## ZrNi₆P₄ (#187)
r2SCAN meta-GGA results
theoretical bandgap: 0.00 eV

## Zn₄HfSn₃O₁₂ (#2)
DFT (PBEsol) results
formation energy from the elements: -1.82 eV/atom

## ordered Sn₀.₅Ge₀.₅ (#51)
DFT (PBEsol) results
remark: without LO-TO splitting
highest-frequency Γ mode without LO–TO splitting: 230 cm^-1

## Ti₃SnO₈ (#21)
PET-OMAD-S (machine-learned potential) results
bulk modulus: 177 GPa

## Fe₆Al₃VSi₂ (#65), +0.8% axial strain in the [001] direction
r2SCAN meta-GGA results
theoretical bandgap: 0.00 eV

## HfCu₃ (#221)
SevenNet-0 (machine-learned potential) results
wavenumber of the lowest-lying optical phonon at the Brillouin zone centre (negative if imaginary): 69.11 cm^-1

## YZrAl₄ (#216)
PET-OMat-S (machine-learned potential) results
volume: 19.0 Å³ per atom

## HfPtNiSi2 (I-4m2)
HSE12 results
wavenumber of the lowest-lying optical phonon at the Brillouin zone centre (negative if imaginary): -30.28 cm^-1

## BaMgGa₃ (#22)
WC results
DOS near EF (about ±0.4 eV): 0.362 states/eV per atom

## In₃Ga₃SeS₂Te₃ (#1)
r2SCAN+D3(BJ) results
calculated density: 5.239 g cm⁻³
average nearest-neighbor distance: 2.501 Å
a-axis length: 6.764 Å
lattice parameter b: 6.773 Å
c lattice constant: 8.147 Å
average distance between Se and its 3 nearest neighbours: 2.618 Å

## Cu₂CdSiS₂Te₂ (#5)
DFT (PBEsol) results
transverse wave speed cT in a polycrystalline solid: 2.200 km s⁻¹
elastic Debye temperature θD: 259.8 K

## LaAuGa6 (P4/mmm), at 20 GPa
r2SCAN+SOC results
volume: 16.7 Å³ per atom